Calculated properties

crystal  space group  case  functional  calculated direct gap E_g,dir [eV]
(001)-oriented I5La3Si surface  P-1  9.1 Å thin film  DFT-r2SCAN  0.686
zinc-blende GeSi  -  -  DFT-PBE  1.439